Simulation summary

r²SCAN on r²SCAN+rVV10 geometries run on a-CaMgSi2O6, reaction Si-O + NH3 → Si-NH2 + H-O of one molecule with one Si-O bond, at one 1.6 Å bond picked as typical, with the attacked Si bonded to 4 O, and the leaving O to 1 Si, 1 Mg and 1 Ca at angles of 118° and 144° to the bond (remark: not checked against measurements; a learned potential made the glass; other bonds change too; the search is unsure in glasses with a metal) finished: energy of the molecule beside the bond before it reacts (relative to the free gas and the empty glass) = 0.82 eV
hybrid DFT (HSE06) run on beta-Si3N4, nearest-neighbor Ge_Si–Mg_Si pair, charge -1, spin 1/2, about Cs symmetry, nucleus: N with 1 Si at 1.73 Å, 1 Ge at 1.82 Å and 1 Mg at 2.00 Å, with the most spin finished: principal ¹⁴N hyperfine value (smallest in size) = -11.4 MHz, principal ¹⁴N hyperfine value (middle in size) = -11.9 MHz, principal ¹⁴N hyperfine value (largest in size) = 99.4 MHz, core-polarization part of the isotropic ¹⁴N hyperfine coupling = -36.7 MHz
hybrid DFT (HSE06) run on rhombohedral LaAlO3 (space group R-3c), Ca on La's site next to Ca on La's site, in its lowest form at each charge (remark: one charge would lose its carrier to a band; not checked against measurements) finished: transition level above valence band (+1/0) = -0.26 eV
HSE06-D3(BJ)//r²SCAN+rVV10 run on otherwise H-covered Si(110), reaction SnH3* + H* → SnH2* + H2(g) (elimination from an adsorbed fragment; the group's H leaves with the other site's H) at two bonded surface atoms (Si-SnH3 and Si-H), 1.25 nm² cell (remark: its k-points omit Γ, so the gap may be too wide) finished: calculated gap of the thin slab with its surface states (before the step) = 2.49 eV, highest occupied level of the slab (before the step, relative to vacuum) = -5.59 eV, lowest unoccupied level of the slab (before the step, relative to vacuum) = -3.10 eV, calculated gap of the thin slab with its surface states (at the transition state) = 1.60 eV
LAK on r²SCAN geometries run on amorphous In-Ga-Zn oxide (In:Ga:Zn = 5:1:3), O atom (bonded to 1 In, 1 Ga and 2 Zn at 1.86 to 2.16 Å), defect-free, quenched sample 5 (remark: such values missed their lab check; a learned potential made the glass) finished: quadrupole coupling C_Q of ¹⁷O = -1.98 MHz
DFT (r2SCAN) run on Ni2Al3 (space group P-3m1), S trapped at a vacancy of Ni, S next to 7 Al, including the vacancy's formation, S taken from S2 gas, removed Ni referred to the pure element (remark: not checked against measurements) finished: solution energy (without zero-point energy) = 1.47 eV, solution energy (with zero-point energy) = 1.50 eV
r²SCAN-D4/SMD//B3LYP-D4 run on Si-C bond cleavage of the SiF3-CF3 cluster by F⁻ in aqueous solution (pristine or plasma-exposed low-k film model), 3 further explicit waters, etchant at 1 mol/L, associative path (remark: this method missed its lab check) finished: Gibbs energy of the first intermediate relative to the separated reactants (adduct, 25 °C) = -84.2 kJ/mol, Gibbs energy of the second transition state relative to the separated reactants (Si-O forms, 25 °C) = -72.0 kJ/mol, Gibbs energy of the second intermediate relative to the separated reactants (adduct, 25 °C) = -99.8 kJ/mol, Gibbs energy of the third transition state relative to the separated reactants (Si-C breaks and H transfer, 25 °C) = 13.8 kJ/mol, Gibbs energy of the product complex relative to the separated reactants (25 °C) = -179.4 kJ/mol
hybrid DFT (HSE06) run on zircon-type ZrSiO4, diffusion of the N_O-V_O complex, path: the lowest for long-range travel, charge -1 (remark: a rival form or path lies close; not checked against measurements) finished: migration volume (positive if pressure raises the barrier) = 9.7 Å³, slope of the migration barrier with tensile biaxial strain in the (001) plane = -105 meV/%, slope of the migration barrier with tensile strain under uniaxial stress along [100] (minimum over orientations) = -67 meV/%, slope of the migration barrier with tensile strain under uniaxial stress along [100] (maximum over orientations) = -33 meV/%
PBE0-D3(BJ) on r²SCAN+rVV10 geometries run on a-SiOCN containing 11 at.% H (Si40O40N18C10H14 cell), reaction Si-O + H2S → Si-SH + H-O of one molecule with one Si-O bond, at one 1.62 Å bond picked as typical, with the attacked Si bonded to 3 O and 1 N, and the leaving O to 2 Si at an angle of 120° to the bond (remark: the glass is a bond-switching model) finished: calculated gap of the cell at Γ (before the molecule comes) = 6.67 eV, calculated gap of the cell at Γ (with the molecule beside it, before it reacts) = 6.25 eV
r²SCAN molecular dynamics run on reconstructed variant of F-bearing amorphous Al2O3, recoil ejection of O from the surface, kick along the outward normal to the O atom, which has 2 O-Al bonds to the surface and lies 2.28 Å below the highest atom, 1.11 nm² cell at 0 K, one trajectory after a recoil of 10.96 eV (remark: a learned potential made the glass) finished: greatest force pulling the O back = 6.59 eV/Å, rise of the O at the greatest force = 0.98 Å, angle of its flight from the normal (as the O comes clear) = 47 degrees, kinetic energy of its lateral motion (as the O comes clear) = 0.24 eV, kinetic energy of the slab (as the O comes clear) = 0.68 eV, largest displacement in the slab (as the O comes clear) = 0.35 Å
HSE06 (relaxed in HSE06) run on hydrogen interstitial in low-density a-InGaZnO4 with a density of 4.75 g cm⁻³, 168-atom sample no. 3, Fermi level at the conduction band minimum, against ½H2 (remark: a learned potential made the glass; not checked against measurements) finished: formation energy at the most stable site (charge -1, as a hydroxyl beside two trapped electrons) = -0.32 eV
r²SCAN molecular dynamics run on α-quartz SiO2(0001) bearing 9.7 nm⁻² geminal silanols, OH-to-F exchanged at 9.7 nm⁻², one impact of a neutral 25 eV Ar atom, incident along the normal, aimed at a point 0.1 Å from the highest Si atom, on a line that passes 0.91 Å from F 1.3 Å above the top and 0.10 Å from Si at the top, slab at 0 K (remark: one trajectory, not a mean) finished: greatest depth of the Ar (below the host's highest atom, negative above it) = -1.29 Å, closest approach of the projectile to any F atom = 1.67 Å, closest approach of the projectile to any O atom = 2.30 Å, closest approach of the projectile to any Si atom = 1.82 Å
LAK on r²SCAN geometries run on amorphous phase of In-Ga-Zn-O with 3:2:1 cation stoichiometry, In atom (bonded to 6 O at 2.09 to 2.56 Å), defect-free, quenched sample 5 (remark: such values missed their lab check, which had only other elements; a learned potential made the glass) finished: quadrupole coupling C_Q of ¹¹⁵In = -212 MHz
r²SCAN-D4//ωB97X-D3(BJ) run on the gas-phase ligand exchange SiH3N(CH3)2 + SiF4 → SiH2FN(CH3)2 + SiHF3 (remark: not checked against measurements) finished: reaction enthalpy at 298 K = -10.5 kJ/mol
r²SCAN with HSE06 band edges run on tetragonal PbTiO3 (space group P4mm), Be_Ti (remark: the host's gap is unsure; the carriers probably lie mostly on the host's atoms) finished: transition level above valence band (0/-2) = 0.45 eV, transition level below conduction band (0/-2) = 2.61 eV
r²SCAN with semicore states run on amorphous phase of In-Ga-Zn-O with 2:3:1 cation stoichiometry, O atom (bonded to 1 In and 2 Ga at 1.85 to 2.10 Å), defect-free, quenched sample 8 (remark: such values missed their lab check; a learned potential made the glass) finished: quadrupole coupling C_Q of ¹⁷O = 4.91 MHz
DFT (r2SCAN) run on TaN (tantalum nitride) (space group P-6m2), Mn_Ta (remark: not checked against measurements) finished: solution energy (against bulk Mn and bulk Ta) = 1.97 eV
DD-PBE0 on HSE06 geometries run on hexagonal La2O3 (space group P-3m1), Co_La, charge -2, spin 1, about C1 symmetry, nucleus: Co with 3 O at 1.91 to 2.29 Å and 2 La at 3.08 to 3.10 Å, part of the defect and with the most spin (remark: transition-metal guests' couplings missed their lab check; the orbital term is left out, and may be large) finished: isotropic ⁵⁹Co hyperfine coupling a = -138 MHz, axial ⁵⁹Co hyperfine coupling b (A∥ = a + 2b) = -33.7 MHz
DFT (r2SCAN) run on interstitial Cl in amorphous In-Ga-Zn oxide (In:Ga:Zn = 4:1:1), Fermi level at the conduction band minimum, against ½Cl2 (remark: a learned potential made the glass; not checked against measurements) finished: standard deviation over sites of the formation energy (charge -1) = 0.23 eV
rev-vdW-DF2 run on HCOO on the (0001) surface of ruthenium precovered with 5.9 chlorine atoms per nm², 1.02 nm² cell finished: shortest bond from adsorbate O to surface Ru = 2.10 Å, O-C bond length within the adsorbate = 1.27 Å, C-H bond length within the adsorbate = 1.10 Å
PBEsol on HSE06 geometries run on monoclinic HfO2 (space group P21/c), nearest-neighbor Lu_Hf–V_O pair, charge 0, spin 1/2, on the O site with 3 Hf at a mean 2.08 Å, about C1 symmetry, nucleus: Hf with 6 O at 2.04 to 2.23 Å, 3.44 Å from the atom with the most spin finished: net spin on the atom (in its Voronoi cell) = 0.202 electrons
r²SCAN ΔSCF run on In-Zn-O in the amorphous phase (In:Zn at. ratio 5:1), In atom (with a share of the trapped electrons; neighbours O at 2.12, 2.15 and 2.18 Å; nearest metal Zn at 2.76 Å; 1.23 Å from the defect) at an O vacancy (charge 0; the missing O was bonded to 2 In and 1 Zn; nearest metals In at 1.2 Å, In at 2.1 Å, Zn at 2.2 Å, Zn at 3.1 Å and In at 3.4 Å) (remark: not checked against measurements; a learned potential made the glass) finished: core-level In 3d binding-energy shift (relative to its element's mean in the defect-free film) = -0.02 eV
LAK on r²SCAN geometries run on amorphous Ga-Zn oxide (Ga:Zn = 1:1), Zn atom (bonded to 4 O; 2.70 Å from the defect) at interstitial H (charge +1; as a hydroxyl; nearest metals Zn at 2.2 Å, Zn at 2.5 Å, Ga at 2.7 Å, Zn at 2.7 Å and Ga at 2.8 Å) (remark: such values missed their lab check; a learned potential made the glass; includes a lasting rearrangement of the glass) finished: quadrupole coupling C_Q of ⁶⁷Zn = -16.5 MHz
ωB97M-V/SMD//B3LYP-D4 run on second intermediate in the aqueous cleavage of the Si-O bond of Si(CH3)2(OH)-OSi(OH)3 (a cluster model of a low-k organosilicate) by H2PO4⁻, 3 further explicit waters, etchant at 1 mol/L, associative path; at this point: adduct finished: Si-O Wiberg bond order (bond to the leaving group) = 0.65, intrinsic atomic orbital charge on the central Si = 1.66 e, intrinsic atomic orbital charge on the leaving O = -0.99 e
LAK on r²SCAN geometries run on In-Zn-O in the amorphous phase (In:Zn at. ratio 2:1), O atom (bonded to 4 In; 2.99 Å from the defect) at an O vacancy holding two H (charge +2; as one H on metal and a hydroxyl; the missing O was bonded to 3 In and 1 Zn; nearest metals In at 2.1 Å, In at 2.1 Å, In at 2.6 Å, Zn at 2.9 Å and In at 3.2 Å) (remark: such values missed their lab check; a learned potential made the glass) finished: quadrupole coupling C_Q of ¹⁷O = 1.47 MHz
r²SCAN on HSE06 geometries run on monoclinic ZrO2 (space group P21/c), nearest-neighbor Sc_Zr–Sc_Zr pair, charge -1, spin 1/2, about C1 symmetry, nucleus: Sc with 7 O at 2.06 to 2.27 Å, part of the defect, 2.15 Å from the atom with the most spin (remark: transition-metal guests' couplings missed their lab check; this charge is never the stable one) finished: isotropic ⁴⁵Sc hyperfine coupling a = -16.5 MHz, axial ⁴⁵Sc hyperfine coupling b (A∥ = a + 2b) = 0.35 MHz
r²SCAN+rVV10 run on 4-layer GaSe with AbbA CaaC BccB CbbC stacking, sites lettered from the bottom, anions in capitals (remark: not checked against measurements) finished: calculated band gap = 1.71 eV
RPBE//r²SCAN+rVV10 run on initially bare rutile-phase SnO2(110) with O replaced by F (2 F per O) at an areal density of 7.0 O nm⁻², reaction O(surface) + 2 HF(g) → 2 F(surface) + H2O(g), 1.29 nm² cell (remark: not checked against measurements; a rebuilt layer, which a real surface needn't reach; sensitive to the slab's thickness) finished: mean reaction energy (from zero up to this coverage) = -0.90 eV, mean reaction energy (from 4.7 per nm² up to this coverage) = -0.34 eV
hybrid DFT (HSE06) run on N vacancy near the interface of SiO2 on Si3N4 (model 2), 4.9 Å into the amorphous Si3N4 from interface 2, at a site bonded to 3 Si (remark: one site in one model; its rebonding leaves an atom further out short of a bond) finished: net spin moment (charge state +3) = 0.00 μB, shortest distance across the vacancy, Si-Si (charge state +3) = 2.90 Å
r²SCAN-D4/SMD//B3LYP-D4 run on Si-H bond of Si(OSiH3)2(SiH3)-H, a model cluster for native silicon oxide, oxidized by aqueous ClO⁻, 3 further explicit waters, etchant at 1 mol/L, multistep oxidation (remark: this method missed its lab check; no saddle was found, so a constrained structure stands in for it; in ωB97M-V/SMD it lies below a neighboring minimum, so is no barrier from that side) finished: Gibbs energy of the first transition state relative to the separated reactants (Si-O forms, 25 °C) = 30.7 kJ/mol
LAK on r²SCAN geometries run on In-Ga-O in the amorphous phase (In:Ga at. ratio 1:1), In atom (bonded to 5 O; to 4 O without the defect; 2.58 Å from the defect) at interstitial H (charge +1; as a hydroxyl; nearest metals In at 2.6 Å, In at 2.6 Å, In at 3.0 Å, In at 3.4 Å and In at 3.4 Å) (remark: such values missed their lab check, which had only other elements; a learned potential made the glass) finished: quadrupole coupling C_Q of ¹¹⁵In = -329 MHz
HSE06 on r²SCAN+rVV10 geometries run on zinc blende Zn0.67Mg0.33O with Ce on 2.08% of the cation sites and compensating vacancies on 2.08% of the cation sites, stress-free, one quasi-random Zn30Mg16CeO48 cell (remark: not checked against measurements) finished: highest filled level relative to the wurtzite phase's (aligned at the anions) = -0.05 eV, lowest empty level relative to the wurtzite phase's (aligned at the anions) = -0.08 eV